DFT results

Q: What does r2SCAN + T-matrix and Boltzmann transport give for a F-for-O substitution (F_O) in α-Al2O3 (charge state -1, off-site F (interstitial–vacancy-like), free-carrier scattering neglected, defect concentration 1×10²⁰ cm⁻³, directionally averaged) (remark: this method missed its lab check on dopants that give free carriers; the defect's scattering is probably a little low)?
A: The LTC at 300 K with a 20 nm boundary MFP is 10.6 W/(m K), the LTC at 300 K with a 100 nm boundary MFP is 15.8 W/(m K) and the LTC at 300 K with a 1000 nm boundary MFP is 21.7 W/(m K).

Task: estimate the r2SCAN with semicore states result for an O atom (bonded to 1 In and 2 Zn at 1.85 to 2.11 Å) in amorphous In-Ga-Zn oxide (In:Ga:Zn = 2:1:2) (defect-free, quenched sample 4) (remark: such values missed their lab check; a learned potential made the glass).
Answer: ¹⁷O quadrupolar coupling constant C_Q 5.26 MHz

Task: estimate the r2SCAN+rVV10//rev-vdW-DF2 result for IrSi(011) (Si termination, axes b < a < c) with a CHC adlayer (surface cell area 1.57 nm²) (remark: not checked against measurements).
Answer: average formation energy per adsorbed species at 0.6 per square nanometre, relative to CH4 and H2 in the gas phase 3.28 eV, average formation energy per adsorbed species at 2.5 per square nanometre, relative to CH4 and H2 in the gas phase 3.23 eV and average formation energy per adsorbed species at 10.2 per square nanometre, relative to CH4 and H2 in the gas phase 4.11 eV

Q: What does r2SCAN-D4//ωB97X-D3(BJ) give for gaseous MoCl5⁻ (triplet, anion of: molybdenum pentachloride) (remark: the singlet is spin-contaminated, so the true gap is probably about twice this)?
A: The electronic energy of the singlet state with respect to the triplet state is 0.38 eV.

Q: What does LDA on r2SCAN+rVV10 geometries give for an isolated slab with 6 metal-atom layers built from bulk P21/c ZrO2 in the (010) orientation (ε_xx = ε_yy = +1.5%, clean slab) (remark: not checked against measurements)?
A: The surface formation energy (mean of both faces, relative to the equally strained crystal) is 1.68 J/m2, the energy difference ΔE relative to the undeformed monoclinic (P21/c) bulk crystal is 505.7 meV per cation, the energy of the bulk counterpart under the same strain above the strain-free bulk P21/c phase is 24.7 meV per cation and the size of the vacuum-level shift from one face to the other is 0.00 eV.

Task: estimate the r2SCAN+rVV10 result for P21/c monoclinic Hf0.5Zr0.5O2 with 3.12% Al and 3.12% Sc cation-site substitution and 1.56% compensating O-site vacancies (zero stress, one Hf15Zr15AlScO63 special quasirandom structure (SQS)) (remark: not checked against measurements).
Answer: Hill bulk modulus, B_H 189 GPa and shear modulus G (VRH) 97 GPa

Task: estimate the RPBE//r2SCAN+rVV10 result for the reaction OH(surface) + 1/2 Cl2(g) → Cl(surface) + 1/2 O2(g) + 1/2 H2(g) on hydroxylated rutile SnO2(110), with 4.7 terminal OH and 4.7 bridging OH per nm², after replacing 0.8 OH per nm² by Cl (1.29 nm² surface cell) (remark: not checked against measurements; sensitive to the slab's thickness).
Answer: mean ΔE_rxn from zero up to this coverage 1.16 eV

Task: estimate the DFT-r2SCAN result for HfO2:Nd (Pca2₁, 6.25% cation-site substitution, 1.56% of O sites vacant for charge balance) ((111) film, ε_xx = ε_yy = +2%, single SQS cell (Hf30Nd2O63)) (remark: not checked against measurements).
Answer: mean static k value at fixed strain 26.1, static dielectric constant normal to the film at fixed strain 24.0, mean electronic dielectric constant 4.65, static dielectric constant for E ∥ a (long axis), clamped cell 21.1, static dielectric tensor component ε_22 at constant strain 27.5 and ε_33^S (static, polar axis c) 29.8